DFT results

rhombohedral ZnCaO2 (11-20) surface (R-3m, #166), 6.4 Å thin film / GGA-PBEsol / ionization energy: 4.18 eV
orthorhombic AlB2N2P (100) surface (Imm2, #44), 5.3 Å thin film / GGA-PBEsol / electron affinity: 4.16 eV
orthorhombic ordered Zr0.25Ti0.75O2 (C222, #21), Br substitutional on O (BrO) (site 2 of 3), 1-in-24 replacement / SevenNet-0 (machine-learned potential) / substitution energy: 3.97 eV
CsCl-type CoSi, Ir substitutional on Co (IrCo), 1-in-16 replacement / GGA-PBE / substitution energy: 0.47 eV